Task: estimate the HSE06@PBE result for the (100) surface of HfZrO4 (I-4m2) (8.0 Å film).
Answer: calculated direct gap Eg,dir 6.253 eV

Q: What does PBEsol+D3 give for the (110) surface of orthorhombic tridymite (SiO2) (C2221) (13.2 Å film)?
A: The IP is 6.16 eV.
When SiO2 (amorphous) is measured, the ionisation energy is 9.4 eV.

Task: estimate the MACE-MPA-0 (machine-learned potential) result for substitutional oxygen on the nitrogen site (O_N) (site 1 of 6) in trigonal YAl3In2N6 (P3m1, trigonal) (1 of 24 replaced).
Answer: substitution energy -3.03 eV

Task: estimate the rev-vdW-DF2 result for a free-standing 2D crystal of 2H-WTe2 (number of layers: 2).
Answer: electron affinity (EA) 3.84 eV

Task: estimate the PET-OMAD-S+D3(BJ) (machine-learned potential) result for rhombohedral ordered SnS1.5Te0.5 (R-3m, rhombohedral).
Answer: B0 42 GPa

Q: What does PBE+D3 give for the (11-20) facet of rhombohedral ordered GaP0.8As0.2 (R3m, rhombohedral) (film 3.9 angstroms in thickness)?
A: The electron affinity (EA) is 3.59 eV.

Task: estimate the PBEsol result for LaYGa2O6 (I-42m).
Answer: average volume per atom 11.3 Å³ per atom

Q: What does PBE give for the (001) facet of clausthalite (PbSe) (film 9.1 angstroms in thickness)?
A: The IP is 4.24 eV.

Q: What does HSE06 give for substitutional bromine on the selenium site (Br_Se) (site 1 of 2) in trigonal Bi3Te2Se (P3m1, trigonal) (1 of 6 replaced)?
A: The calculated largest energy gap near the Fermi level is 0.422 eV and the calculated electronic gap between occupied and empty levels is 0.000 eV.

Q: What does revTPSS give for TiZrCN (P4mm) (remark: doubtful: it includes the strain energy of another functional's geometry)?
A: The formation energy is -1.39 eV/atom.

Task: estimate the PBEsol result for the (010) facet of orthorhombic HfSiO4 (Cmmm, orthorhombic) (film 9.8 angstroms in thickness).
Answer: IP 6.74 eV

Q: What does r²SCAN give for a neutral Sc vacancy (7-fold site) in Sc2CSe (R3m) (28-atom cell)?
A: The total spin magnetic moment of the cell is 3 Bohr magnetons and the max. atomic spin moment ms is 0.829 Bohr magnetons.

Task: estimate the PBE result for a neutral tantalum vacancy defect (Vac_Ta) in tetragonal TaSTe (I-4m2, tetragonal) (calculated in a cell of 24 atoms) (remark: doubtful).
Answer: DOS within ~0.4 eV of EF 0.497 states/eV per atom

Q: What does PBEsol give for the (11-20) surface of In2PSb (R3m) (6.6 Å film)?
A: The calculated VBM–CBM gap is 0.25 eV.

Task: estimate the PW91 result for a neutral bismuth vacancy defect (Vac_Bi) in NaCl-type YBi (calculated in a cell of 32 atoms).
Answer: DOS within ~0.4 eV of EF 0.274 states/eV per atom

Q: What does PBE+D3(BJ) give for a free-standing 2D crystal of monoclinic HfTaSe4 (C2/m, monoclinic) (number of layers: 2)?
A: The vacuum work function is 4.84 eV.